Calculated properties

We ran TASK on a Ge dangling bond (backed by two Si and one Ge) with N in place of the Ge near the interface of SiO2 on relaxed Si0.5Ge0.5(001) (0.9 Å into the Si0.5Ge0.5 from interface 1) (remark: one site in one model; shallow levels aren't counted) and found that its preferred charge state in the p-type limit (Fermi level at the Si0.5Ge0.5 VBM) is 0.00 e and its q (E_F at Si0.5Ge0.5 CBM) is -2 e. When the Si-Si bond-breaking attack of HF2⁻(aq) on the Si(OH)3-SiH2F cluster model of silicon (3 additional explicit water molecules, 1 M etchant, associative mechanism) is calculated with PBE0-D3(BJ)/SMD//B3LYP-D4 (remark: this method missed its lab check), the Gibbs free energy of the product complex relative to the separated reactants at 25 °C is -100.2 kJ mol⁻¹. We ran DFT (r2SCAN) on nitrogen substituting for oxygen together with added hydrogen near the amorphous Al2O3/amorphous InGa3Zn2O8 interface (0.2 Å into the a-InGa3Zn2O8 from interface 1) (remark: one site in one model; a nearby site is lower; a lower state of another sort isn't counted; includes a wider rearrangement of the stack; the passivant doesn't stay bonded at the defect; an unsure charge correction; not checked against measurements) and found that its hydrogen binding energy with respect to interstitial H 5.5 Å into amorphous InGa3Zn2O8 (positive = bound), Fermi level in the middle of the amorphous InGa3Zn2O8 band gap is -0.07 eV. We ran DFT (PBEsol) on the band of the Si-C stretch of CH3 bonded to Si (one mode per cell) at the reacting site after the step SiMe3(NMe2) → SiMe3* + NMe2* on pristine W(110) slab (lateral cell size 1.1 nm²) (remark: not checked against measurements; the product may have lower forms) and found that its IR intensity per cell with the field normal to the surface is 1.5 km/mol.